Formula & Symmetry & Method & Volume [Å³ per atom] \\
\hline
Zr2WN & P63/mmc & r2SCAN & 16.0 \\